Computed values

r2SCAN run on Cu2ZnIn (P4/mmm, #123) finished: mean atoms-in-molecules (AIM) charge on Cu = -0.19 e, mean atoms-in-molecules (AIM) charge on Zn = 0.20 e, mean atoms-in-molecules (AIM) charge on In = 0.19 e